[r2SCAN ΔSCF on r2SCAN+rVV10 geometries] clean W(110) surface, Cl atom (bonded to Ta, and to 2 W of the surface; one of 2 alike) of intact adsorbed TaCl5, coverage 0.88 × 10¹⁴ cm⁻² (remark: not checked against measurements; partly dissociated, with a bond stretched by over 18%; at best metastable, as a reacted form is lower): ΔE_B(Cl 2p3/2) + Φ(adsorbate-free surface), relative to the average over 5 Cl bonded to Ta in gaseous TaCl5 = -1.93 eV, initial-state part of the Cl 2p3/2 shift (relative to Cl bonded to Ta in gaseous TaCl5, a mean over 5 such atoms, after adding the adsorbate-free surface's work function) = 0.61 eV, final-state (screening) part of the Cl 2p3/2 shift (relative to Cl bonded to Ta in gaseous TaCl5, a mean over 5 such atoms, after adding the adsorbate-free surface's work function) = -2.54 eV
[DFT (r2SCAN)] amorphous indium-zinc oxide (2:1 In:Zn), O atom (bonded to 1 In and 2 Zn; 2.88 Å from the defect) at an O vacancy holding two H (charge 0; as two H on metals; the missing O was bonded to 4 In; nearest metals In at 2.1 Å, In at 2.3 Å, In at 2.4 Å, In at 2.8 Å and Zn at 3.7 Å) (remark: such values missed their lab check; a learned potential made the glass): ¹⁷O QCC (C_Q) = 4.53 MHz, EFG tensor asymmetry = 0.27
[DFT (PBEsol)] hydroxylated α-Al2O3(0001), with 15.3 bridging OH per nm², band of the twist of CH2 bonded to two C (mixed with the rock of CH3 bonded to C; one mode per cell) at the reacting site after the step O-H* + Ru(EtCp)2 → O-Ru(EtCp)* + EtCpH, 1.4 nm² cell (remark: such values missed their lab check in r2SCAN+rVV10; the product may have lower forms): harmonic vibrational frequency = 1223 1/cm
[DFT (PBEsol)] cubic boron monoarsenide, Br diffusing interstitially, path: the lowest for long-range travel, charge -1 (remark: not checked against measurements): migration energy ΔE_m = 0.94 eV
[LAK on r2SCAN geometries] amorphous indium-zinc oxide (1:5 In:Zn), O atom (bonded to 4 Zn; 2.97 Å from the defect) at an O vacancy holding two H (charge +2; as one H on metal and a hydroxyl; the missing O was bonded to 2 In and 2 Zn; nearest metals Zn at 1.8 Å, In at 2.4 Å, In at 2.4 Å, Zn at 2.8 Å and Zn at 3.6 Å) (remark: such values missed their lab check; a learned potential made the glass): ¹⁷O QCC (C_Q) = 1.82 MHz
[transition-state theory on RPBE//r2SCAN+rVV10] anatase TiO2(001) ALD starting surface with 4.7 terminal hydroxyls (OH) per nm², reaction OH* + N2H4 → NHNH2* + H2O (surface group's replacement), periodic surface cell, 1.28 nm² (remark: not checked against measurements; a barrierless path may exist): base-10 logarithm of the per-site rate (s⁻¹, per free site) of barrier crossing from the gas at 1 Torr and 100 °C = -12.5, base-10 logarithm of the per-site rate (s⁻¹, per free site) of barrier crossing from the gas at 1 Torr and 200 °C = -9.9, base-10 logarithm of the per-site rate (s⁻¹, per free site) of barrier crossing from the gas at 1 Torr and 300 °C = -8.1, base-10 logarithm of the per-site rate (s⁻¹, per free site) of barrier crossing from the gas at 1 Torr and 400 °C = -6.8
[hybrid DFT (HSE06)] SiO2 on strain-free, (001)-oriented Si0.75Ge0.25, Ge atom (bonded to 2 Si at 2.35 to 2.41 Å and 1 Ge at 2.42 Å; 0.0 Å from the defect's centre; 1.4 Å into the Si0.75Ge0.25 from the interface) at a Ge dangling bond (backed by two Si and one Ge) (charge 0; spin moment 1 μB; 1.4 Å into the Si0.75Ge0.25 from the interface) in a stack (remark: one small model of the interface; the alloy is an ordered stand-in): net charge on Ge from ground-state IAO population analysis = -0.04 e
[ωB97M-V/SMD//B3LYP-D4] first transition state in the aqueous oxidation of the Si-Si bond of Si(OH)-Si at a corner of a ten-atom cage cut from silicon and capped with H, as on a (111) face (a cluster model of silicon) by H2O2 with HF, 3 further explicit waters, etchant at 1 mol/L, its parts already together, multistep oxidation; at this point: Si-O forms and 3 H transfers: Wiberg bond index of the Si–Si bond to the leaving group = 0.96, charge of the central Si in Knizia's intrinsic atomic orbital scheme = 0.62 e, intrinsic atomic orbital (IAO) charge of the departing silicon = 0.21 e, Wiberg bond order of the Si–O bond being formed = 0.30
[hybrid DFT (HSE06)] regular O atom (as a self-trapping site) near the interface of amorphous Al2O3 on amorphous InGaZn4O7, 2.5 Å into the amorphous InGaZn4O7 from interface 2, at a site bonded to 3 In, Fermi level at the VBM of amorphous InGaZn4O7 (remark: one site in one model; not checked against measurements): formation energy from the neutral site as built, charge 0 = 0.00 eV
[TASK] Al on Ga's site near the interface of amorphous Al2O3 on amorphous InGa3Zn2O8, 1.1 Å into the amorphous InGa3Zn2O8 from interface 1, at a site bonded to 4 O (remark: one site in one model; shallow levels aren't counted; includes a wider rearrangement of the stack): q for E_VBM ≤ E_F ≤ E_CBM in a-InGa3Zn2O8 = 0.00 e
[DD-RSH-CAM] cubic Dy2O3 (No. 206), Dy-site Rh, on the 8a site with 6 O neighbours at a mean 2.28 Å (remark: the carriers may be the host's own; a charge may not be stable; a further charge may be stable): highest stable charge state = 4 e
[RPBE ΔSCF on r2SCAN+rVV10 geometries] fully NH-covered TiN(111), with NH on the N sites that continue the bulk lattice, Al atom (bonded to 3 Cl, and to N of the surface) of intact adsorbed AlCl3, coverage 1.08 × 10¹⁴ cm⁻² (remark: its lab check passed, but had no case like this; an idealized termination; its calibration, in a metal, may not carry over; a bond of the surface opens): Al 2p3/2 binding energy (referenced to the Fermi level, calibrated to one measured line) = 74.40 eV
[hybrid DFT (HSE06)] In vacancy near the In-terminated InAs(001)/HfO2 interface, at a depth of 1.0 Å in InAs from interface 2 with HfO2, bottom InAs(001) face with cation termination, site with bonds to 2 As and 2 O (remark: one site in one model; the defect moves or rebonds away from this site): M_tot (spin) for charge state +3 = 0.00 Bohr magnetons, minimum cross-vacancy O-As distance, q = +3 = 1.76 Å
[DFT (PBEsol)] hydroxylated monoclinic HfO2(001), with 7.6 bridging OH per nm², band of the Mo-O stretch of O bonded to Mo (one mode per cell) at the reacting site after the step O-H* + MoO2Cl2 → O-MoO2Cl* + HCl, 1.1 nm² cell (remark: not checked against measurements; the product may have lower forms; rough, from few k-points): in-plane IR intensity per cell (x + y) = 56 km/mol
[r2SCAN+rVV10] otherwise clean A-face InP(111) in the 2×2 reconstruction, reaction AsH2C(CH3)3(g) + Cl* → AsHC(CH3)3* + HCl(g) (exchange with a surface group; the molecule's H atom bonds to the surface group's Cl atom, and the rest of the molecule stays on the surface) at a surface In atom, H on an adjacent P, 1.80 nm² surface cell: zero-point energy correction to the activation energy from the adsorbed state = -0.05 eV, zero-point vibrational contribution to the energy of the activated complex, relative to the separated reactants = -0.04 eV, zero-point vibrational energy (ZPVE) correction to the adsorption energy of the reactant before it reacts = 0.01 eV, zero-point correction to ΔE_rxn, from the separated reactants to the separated products = -0.06 eV
[r2SCAN+rVV10] clean Si(111) 2×2 adatom reconstruction, band of the Si-P stretch of PH2 bonded to Si (mixed with the motion of the slab's own bonds; one mode per cell) at the reacting site after the step PH3(g) → PH2* + H* (at an adatom and the nearest rest atom (bare Si and bare Si)), supercell cross-section 1.5 nm² (remark: not checked against measurements; the product may have lower forms): per-cell infrared absorption intensity for light polarized normal to the surface = 1.2 km/mol
[rev-vdW-DF2] surface reaction HCOOH_ads → COOH_ads + H_ads on Ru(10-15) with 5.9 × 10¹⁴ cm⁻² of preadsorbed C2H5, cell cross-section 1.35 nm^2 (remark: this method missed its lab check on clean surfaces' barriers; the layer has a lower arrangement that the search missed; the search may have missed a lower arrangement of the layer; any barrier to entering the layer is left out): transition-state level on the energy profile, with the gas-phase reactant as zero = 0.22 eV
[HSE06 on r2SCAN geometries] amorphous 4:1:1 indium-gallium-zinc oxide, O atom (bonded to 3 In and 1 Ga; to 3 In without the defect; 3.83 Å from the defect) at interstitial H (charge -1; as a hydroxyl; nearest metals In at 2.5 Å, In at 2.7 Å, In at 2.8 Å, In at 3.2 Å and In at 3.3 Å) (remark: such values missed their lab check; a learned potential made the glass; metals trap two of the electrons, and in HSE06 such forms are almost never as stable as charge +1; includes a lasting rearrangement of the glass): ¹⁷O QCC (C_Q) = 3.09 MHz
[r2SCAN ΔSCF on HSE06 geometries] Al2O3/As-terminated In0.5Ga0.5As(001), added F atom (bonded to 1 Al at 1.74 Å; 0.1 Å into the amorphous Al2O3 from the interface) at an As dangling bond (backed by one Al, one Ga and one In) with added F (charge -1; spin moment 1 μB; 0.3 Å into the In0.5Ga0.5As from the interface) in a stack (remark: atoms' shifts narrowly missed their lab check; one small model of the interface; the alloy is an ordered stand-in; the mean of any spin-split line; the passivant doesn't stay bonded at the defect; the defect has rebonded away from its first site): F 1s BE referenced to the In0.5Ga0.5As VBM (calibrated to a single experimental peak) = 684.12 eV
[DFT (r2SCAN)] 2H-WS2 (P63/mmc), N on S's site next to Nb on W's site, 2H polytype, at the measured lattice, charge 0, Cs symmetry, local vibrational mode: the highest of 5: harmonic frequency = 634 1/cm, harmonic LVM frequency (defect nitrogen as ¹⁵N instead of ¹⁴N) = 614 1/cm
[TASK] V_O near the HfO2/Ge(001) interface, interface no. 2, lower (001) face of Ge/amorphous HfO2, 4.4 Å from the interface into the HfO2, site coordinated by 3 Hf (remark: one site in one model; shallow levels aren't counted; a lower structure may be missing): stable charge state throughout the Ge band gap = 2 e
[RPBE on r2SCAN geometries] molybdenum monophosphide (MoP) (P-6m2), Zn diffusion via vacancies, on the Mo sublattice, in a pair with one Mo vacancy (remark: not checked against measurements; a structure wasn't relaxed in its final electronic state): vacancy–solute binding energy, positive for attraction = 0.24 eV
[ωB97M-V/SMD//B3LYP-D4] first transition state in the aqueous cleavage of the Si-O bond of Si(OH)3-OC2H5 (a cluster model of deposited SiO2) by water, 3 further explicit waters, in pure water, associative path; at this point: Si-O forms: Wiberg bond index of the Si–O bond to the leaving group = 0.68, charge of the central Si in Knizia's intrinsic atomic orbital scheme = 1.89 e, intrinsic atomic orbital (IAO) charge of the departing oxygen = -0.74 e, Wiberg bond order of the Si–O bond being formed = 0.26
[r2SCAN+rVV10//rev-vdW-DF2] surface reaction cyclo[C(CH3)(SiH3)CHCHCHCH]* -> cyclo[C(CH3)(SiH2)CHCHCHCH]* + H* on Si-terminated ZrSi2(021) (cell setting with c < a < b) (remark: not checked against measurements): surface reaction energy ΔE, each adsorbate in its own cell = -1.04 eV
[ωB97M-V//ωB97X-D3(BJ)] the gas-phase protolysis VCl4 + HI → VCl3I + HCl (remark: this method missed its lab check on transition metals' reaction enthalpies): Δ_rH(298 K) = 6.0 kJ mol⁻¹, Gibbs free energy of reaction at 100 °C and 1 bar = 2.9 kJ mol⁻¹, Gibbs free energy of reaction at 200 °C and 1 bar = 2.3 kJ mol⁻¹, Gibbs free energy of reaction at 300 °C and 1 bar = 1.8 kJ mol⁻¹, Gibbs free energy of reaction at 400 °C and 1 bar = 1.3 kJ mol⁻¹
[harmonic transition-state theory on RPBE//rev-vdW-DF2] reaction MoO2(acac)2* → MoO2(acac)* + acac* on Mo(321) precovered with 9.0 NH per nm², 1.67 nm² cell, acac: acetylacetonate (remark: the barrier may be far too high, as the path may not begin at the reactant's lowest pose; the surface itself rearranges; the layer rearranges into a higher form than its reference, and a lower one may exist; the search may have missed a lower arrangement of the layer; any barrier to entering the layer is left out; only an estimate, as no saddle converged; may be too fast, as any rise to the separated fragments isn't counted): log10 of the reactive uptake coefficient at 300 °C, excluding site blocking by the layer = -15.6
[DFT (r2SCAN)] added fluorine atom in amorphous W36Si14N50, averaged over cells (remark: not checked against measurements; the glass itself settled at a site, which makes this unsure; a most stable site has a host atom moved to another place, and a lower one may have been missed; a cell of the glass isn't fully settled; the settled glass's own saddles weren't calculated, which makes the barrier unsure; an unconverged hop may be higher; a learned potential made the glass): quantum zero-point correction to the diffusion activation energy = -0.01 eV
[LAK on r2SCAN geometries] amorphous 2:3:1 indium-gallium-zinc oxide, O vacancy (charge +1; the missing O was bonded to 1 In and 2 Ga; nearest metals Ga at 1.8 Å, In at 2.0 Å, Ga at 2.2 Å, Zn at 3.0 Å and In at 3.2 Å) (remark: not checked against measurements; a learned potential made the glass; this form is never the stable one in HSE06): root-mean-square width of the entire electron spin resonance spectrum arising from indium, gallium and hydrogen hyperfine interactions = 89.5 mT, standard deviation σ of the entire In, Ga and H hyperfine pattern in ESR after removing the nucleus with the largest contribution = 52.9 mT, participation ratio (PR) of the spin density as a fraction of a roughly 170-atom cell = 0.047
[HSE06-D3(BJ)//r2SCAN+rVV10] bare wurtzite ZnO(10-10), reaction NH3 → NH2* + H* (dissociative adsorption), slab area 1.34 nm² per cell (remark: r2SCAN+rVV10 missed its lab check on barriers): energy barrier relative to the adsorbed reactants = 0.88 eV, transition-state energy relative to the separated reactants = -0.54 eV, backward energy barrier = 0.11 eV
[ωB97M-V/SMD//B3LYP-D4] third transition state in the aqueous cleavage of the Si-N bond of Si(OH)3-NHSi(OH)3 (a cluster model of silicon nitride) by HO2⁻ (keeping its O-O bond), 3 further explicit waters, etchant at 1 mol/L, associative path; at this point: Si-N breaks: Wiberg bond index of the Si–N bond to the leaving group = 0.23, charge of the central Si in Knizia's intrinsic atomic orbital scheme = 1.87 e, intrinsic atomic orbital (IAO) charge of the departing nitrogen = -1.00 e
[DFT (r2SCAN)] Ca at the coincidence boundary between Mo (001) and TiN (001), one impurity atom per 0.79 nm², near-coincidence match of 8:9 surface cells, in-plane rotation 45°, misfit accommodated by straining TiN -0.7% and -0.7% (remark: not checked against measurements; an idealized interface, with no sites tried inside the TiN): ΔE_seg for the most stable segregation site, bulk Mo substitutional reference (negative = attractive) = -2.53 eV
[r2SCAN+rVV10] lone Mg adatom at a square-microfaceted A step on Os(0001): first-neighbor distance to Os at the foot of the step = 2.78 Å, q_Bader at the step foot = 1.46 e, absolute Hirshfeld spin magnetic moment at the base of the step = 0.00 Bohr magnetons